Calculated properties

crystal; symmetry; system; method; calculated smallest direct gap [eV]
CdZnTe2; Pna2_1; uniaxial strain ε = -3.6% along [001]; HSE06; 1.882
HgCdSTe; R3m; -1% isotropic strain within the (0001) plane; M08-SO; 1.534